Zr$_4$WZn$_3$ (#123) was studied in DFT-r2SCAN, where its Zr–W nearest-neighbor distance equals 2.87 Å and its Zr–Zn nearest-neighbor distance equals 2.89 Å.